Calculated properties

We ran HSE on a random alloy of In0.933Y0.067N (P63mc) and found that its calculated energy gap including spin-orbit interaction is 0.95 eV.
We ran HSE on Pt on Si's site next to interstitial H in diamond cubic Si (Fd-3m) (remark: another spin is within 0.1 eV) and found that its magnetic moment (q = -1) is 0 μ_B.
When a dilute Cr solute in graphite (C) (P63/mmc) is calculated with r²SCAN+rVV10 (remark: it replaces C), the heat of solution with respect to the pure elemental solute is 4.75 eV, the E_sol at the solubility limit is 4.82 eV, the volume change ΔV is 4.7 Å³ per solute atom and the magnetic moment of the solute atom is 1.8 μ_B.
When O vacancy in delafossite LaCuO2 (R-3m) is calculated with r²SCAN with HSE06 band edges (remark: further charges may be stable), the zero-phonon line for electron capture in charge state +1 is 1.96 eV, the Franck–Condon relaxation energy on electron trapping by the +1 charge state is 0.79 eV, the mean phonon energy ħω for electron capture at q = +1 is 29 meV, the classical electron capture barrier ΔEb (initial charge +1) is 0.44 eV, the emission peak energy for radiative electron capture in charge state +1 is 1.17 eV and the luminescence band width at 300 K for capture of an electron by the defect with charge +1 is 0.50 eV.
When a dilute As impurity in Ni4B3 (C2/c) is calculated with r²SCAN (remark: it replaces B; with a chemical potential of -0.23 eV for the replaced atom), the heat of solution with respect to the pure elemental solute is 1.81 eV.
When antiperovskite Ca3SnO (100) (Pm-3m) (terminated by a half layer of Ca2O, with CaSn beneath, from the bulk band edges) is calculated with HSE (remark: The ionisation energy lies outside the usual range, so it may be wrong), the ionisation energy is 1.62 eV.
We ran r²SCAN with HSE06 band edges on interstitial H in Ag2BeSnS4 (I-4) (in the growth that favours it most) and found that its formation energy E_f of the defect with charge +1 for a Fermi level at the top of the valence band is 0.26 eV and its formation energy E_f of the defect with charge -1 for a Fermi level at the top of the valence band is 3.57 eV.
When Pb6S5 (131) (C2/m) (Pb6S5-terminated, with Pb6S5 beneath) is calculated with r²SCAN+rVV10, the average surface stress (fxx + fyy)/2 (positive in tension) is -0.2 N/m.
When anti-Ruddlesden–Popper Ca4As2O (001) (Ca-terminated, with As beneath) is calculated with r²SCAN, the outward shift δz of outer Ca atoms with respect to mid-slab is -0.09 angstrom.
When a missing Ga atom (VGa) in Y4Ga2O9 (P2_1/c) (4e (0.09, 0.67, 0.39)) is calculated with HSE (remark: further charges may be stable), the (3+/+) defect level above the top of the valence band is 1.01 eV, the (3+/+) defect level below the bottom of the conduction band is 4.33 eV, the (+/0) defect level above the top of the valence band is 1.86 eV, the (+/0) defect level below the bottom of the conduction band is 3.48 eV, the (0/-) defect level above the top of the valence band is 1.89 eV and the (0/-) defect level below the bottom of the conduction band is 3.45 eV.
When MgAl2Se4 (0001) (R-3m) (Se-terminated, with Al beneath) is calculated with r²SCAN+rVV10, the outward shift δz of outer Se atoms with respect to mid-slab is 0.00 angstrom.
We ran r²SCAN+rVV10 on Ca5Ga2Sb6 (010) (Pbam) (terminated by a half layer of Ca, with Ca and Sb beneath, from the bulk band edges) and found that its conduction band minimum below the vacuum level is 2.95 eV.